DFT results

Compound & System & Method & Remark & Result \\
\hline
surface reaction AlH(CH3)I_ads → AlHI_ads + CH3_ads on Al3Ti(110), Al termination & - & rev-vdW-DF2 & this method puts whole depositions too far uphill & ΔE_rxn (species adsorbed separately) 0.44 eV \\
the reaction RhCp(CO)2* → Rh(cyclo[CCHCHCHCH])(CO)2* + H* on Al/Rh-terminated RhAl(110) & - & rev-vdW-DF2 & this method puts whole depositions too far uphill & ΔE_rxn (species adsorbed separately) -0.09 eV \\
transfer of one chlorine atom from SiH2Cl2* to the surface, leaving SiH2Cl*, on Ni/Si-terminated NiSi(111) with Si preadsorbed at an areal density of 2.6 nm⁻² & slab area 1.16 × 10⁻¹⁴ cm² per cell & r2SCAN+rVV10//rev-vdW-DF2 & not checked against measurements & ΔE_rxn (species adsorbed separately) -0.83 eV \\
hydroxylated (-111) surface of monoclinic ZrO2, with 4.5 bridging OH groups per nm² & reaction C3H9Si* + H2O → C3H10OSi + H* at a full inhibitor layer of (dimethylamino)trimethylsilane (bound by SiMe3(NMe2) + H* → SiC3H9* + C2H7N; 3.0 per nm²), 1.33 nm² of surface per supercell & HSE06-D3(BJ)//r2SCAN+rVV10 & r2SCAN+rVV10 missed its lab check on layers' densities and losses & energy of the adsorbed products relative to the separated reactants -0.13 eV; overall reaction energy, separated reactants to separated products 0.90 eV; byproduct desorption energy, E_des 1.03 eV \\
reaction Ru(tmm)* + O* → Ru* + CH2C(CH2)CH2O* on Ru(10-15) & tmm: trimethylenemethane & optB88-vdW//rev-vdW-DF2 & this method puts whole depositions too far uphill & ΔE_rxn (species adsorbed separately) 1.14 eV \\
hydroxylated tetragonal SrTiO3(001), SrO-ended, with 3.3 OH that bridge two Sr and 3.3 lattice OH per nm² & etch step *Sr + *OH + HCl(g) → *Sr-Cl + H2O(g) (HCl turning OH into H2O, with its Cl going to Sr), periodic surface cell, 1.21 nm² in area & HSE06-D3(BJ)//r2SCAN+rVV10 & not checked against measurements; the surface is metastable, as it has a lower form & overall reaction energy, separated reactants to separated products -0.60 eV; ΔE (separated reactants → separated products, best site) -1.25 eV; E(adsorbed products) − E(separated reactants) -1.81 eV \\
the reaction Mo(NH)(OH)* → MoO(NH)* + H* on Mo/N-terminated β-Mo2N(001) & - & rev-vdW-DF2 & this method puts whole depositions too far uphill & ΔE_rxn (species adsorbed separately) -0.61 eV \\
bare tungsten(110) & reaction Hf(NMe2)4 → C8H23HfN4* + H* (by C-H scission; Hf(NMe2)4 = tetrakis(dimethylamido)hafnium) at a full inhibitor layer of bis(dimethylamino)dimethylsilane (bound by SiMe2(NMe2)2 → SiC4H12N* + C2H6N*; 1.3 per nm²), 1.48 nm² of surface per supercell & r2SCAN+rVV10 & not checked against measurements; the inhibitors move aside, over an unknown barrier & energy of the adsorbed products relative to the separated reactants 0.21 eV \\
the reaction SiBr2Cl* → SiBr2* + Cl* on Si-terminated TiSi(210) (axes b < c < a) & - & RPBE//rev-vdW-DF2 & not checked against measurements & ΔE_rxn (species adsorbed separately) -0.09 eV \\
bare copper(111) & reaction MoO2Cl2 → MoO2Cl* + Cl*, 0.88 nm² of surface per supercell & RPBE//r2SCAN+rVV10 & not checked against measurements & energy of the adsorbed products relative to the separated reactants, with surface annealing 0.17 eV \\
OH-terminated a-MoO3 (4.1 OH/nm²) as a model for molybdenum native oxide & reaction HfI4 → HfI3* + I*, 1.46 nm² of surface per supercell & rev-vdW-DF2//r2SCAN+rVV10 & not checked against measurements; one patch of a glass that a learned potential made; the path is probably at a poor site & energy of the adsorbed products relative to the separated reactants -1.18 eV \\
the reaction Al(CH3)2Cl* + ScCl3* → Al(CH3)2Cl2* + ScCl2* on Al/Sc-terminated Al3Sc(111) & - & r2SCAN+rVV10//rev-vdW-DF2 & this method puts whole depositions too far uphill & ΔE_rxn (species adsorbed separately) 1.08 eV \\